Simulation summary

compound & space group & case & theory & remark & result \\
\hline
cubic In$_2$Si$_2$O$_7$ & Fd-3m, #227 & Cd$_{\mathrm{In}}$, substitution level 1/8 & r2SCAN+rVV10 & - & calculated largest spacing between adjacent energy levels near the Fermi level 2.690 eV; calculated ε(lowest unoccupied) − ε(highest occupied) 0.000 eV \\
MgZrN2 & I41/amd & (101) surface, 12.0 Å film & HISS & - & EA 2.4 eV \\
orthorhombic Hf$_2$Zn$_3$(0 0 1) & Cmcm, #63 & 8.4 Å thick film & r²SCAN & - & D(E) averaged from about 0.2 eV below to about 0.2 eV above E$_F$ 1.006 states/eV per atom \\
ScSb & P63/mmc & (11-20) surface, 6.1 Å film & r²SCAN & - & surface energy γ 1.2 J/m^2 \\
orthorhombic MgCoAs & Pnma, #62 & - & PET-OMat-S (machine-learned potential) & - & isotropic shear modulus μ (Hill approximation) 41.85 GPa; Hill Young's modulus E$_H$ 111.2 GPa; Poisson's ratio (Voigt–Reuss–Hill average) 0.328; longitudinal acoustic velocity (polycrystalline average) 5.268 km/s; aggregate shear-wave velocity V$_S$ 2.664 km/s; Θ$_D$ (elastic) 361.8 K \\
Ba4Pd3 & I-43d & neutral Ba interstitial, 28-atom cell, Ba-rich & HSE06 & doubtful: it includes the strain energy of another functional's geometry & formation energy 2.2 eV \\
tetragonal CdInGaSiAs$_4$ & I-4, #82 & - & HSE06 & - & atomic volume 25 Å³ per atom \\
monoclinic Ge$_4$Sn$_4$Se$_3$STe$_4$ & Pm, #6 & - & PBEsol & - & mean nearest-neighbour (NN) distance of sulfur for a coordination number of 6 2.855 angstrom; mean nearest-neighbour (NN) distance of selenium for a coordination number of 6 2.959 angstrom \\